Calculated properties

a free-standing (010) film of 10 cation layers cut from β (C2/m) Ga2O3, indexed on a 12.2 × 3.0 × 5.8 Å cell, at +2% biaxial strain, bare; r²SCAN+rVV10 (remark: not checked against measurements); in-plane stress along the cell's 5.93 Å edge (of the equally strained bulk crystal, positive if tensile) 8.46 GPa; in-plane stress perpendicular to the cell's 5.93 Å edge (of the equally strained bulk crystal, positive if tensile) 5.88 GPa; in-plane shear stress magnitude along the cell's 5.93 Å edge (of the equally strained bulk crystal) 0.32 GPa; surface stress along the cell's 5.93 Å edge (positive if tensile) -1.62 N/m; surface stress perpendicular to the cell's 5.93 Å edge (positive if tensile) 1.82 N/m; magnitude of the shear surface stress along the cell's 5.93 Å edge 0.45 N/m